{"compound": "Th2HTe3", "space_group": "Pnma, #62", "method": "r2SCAN meta-GGA", "shear modulus of elasticity [GPa]": 35, "E [GPa]": 91}
{"compound": "Bi15Sc16MoS48", "space_group": "R3, #146", "method": "r2SCAN meta-GGA", "shear modulus of elasticity [GPa]": 27, "E [GPa]": 72}
{"compound": "Ti5VRh6", "space_group": "Immm, #71", "method": "DFT-LDA", "shear modulus of elasticity [GPa]": 82, "E [GPa]": 219}
{"compound": "Ti3Ge2", "space_group": "P4/mbm, #127", "method": "DFT (PBEsol)", "shear modulus of elasticity [GPa]": 97, "E [GPa]": 238}
{"compound": "LaCu3Ru4O12", "space_group": "Im-3", "method": "DFT (PBEsol)", "shear modulus of elasticity [GPa]": 83, "E [GPa]": 222}
{"compound": "Ti6Ga2C", "space_group": "P-3m1, #164", "method": "DFT (PBEsol)", "shear modulus of elasticity [GPa]": 44, "E [GPa]": 118}
{"compound": "MnCo3Ge2", "space_group": "P-3m1, #164", "method": "r2SCAN meta-GGA", "shear modulus of elasticity [GPa]": 87, "E [GPa]": 228}
{"compound": "FeVTe3", "space_group": "P21/m, #11", "method": "r²SCAN+rVV10", "shear modulus of elasticity [GPa]": 18, "E [GPa]": 44}
{"compound": "LaPr3Co8As8", "space_group": "P4/mmm, #123", "method": "r2SCAN meta-GGA", "shear modulus of elasticity [GPa]": 64, "E [GPa]": 160}
{"compound": "SrAl2SiO3N2", "space_group": "P212121, #19", "method": "r2SCAN meta-GGA", "shear modulus of elasticity [GPa]": 69, "E [GPa]": 176}
{"compound": "CaGeVO4", "space_group": "Pnma, #62", "method": "r²SCAN+U", "shear modulus of elasticity [GPa]": 48, "E [GPa]": 127}
{"compound": "AgGa2PSe2", "space_group": "I-4m2, #119", "method": "r²SCAN+rVV10", "shear modulus of elasticity [GPa]": 24, "E [GPa]": 65}
{"compound": "Pr2Co2I", "space_group": "P63/mmc, #194", "method": "r2SCAN meta-GGA", "shear modulus of elasticity [GPa]": 27, "E [GPa]": 69}
{"compound": "PtSeS", "space_group": "P3m1", "method": "r²SCAN+D4", "shear modulus of elasticity [GPa]": 31, "E [GPa]": 76}
{"compound": "AgSi15C16", "space_group": "I-43m, #217", "method": "r2SCAN meta-GGA", "shear modulus of elasticity [GPa]": 176, "E [GPa]": 415}
{"compound": "Cs3Bi7Se12", "space_group": "Cm, #8", "method": "r²SCAN+rVV10", "shear modulus of elasticity [GPa]": 18, "E [GPa]": 45}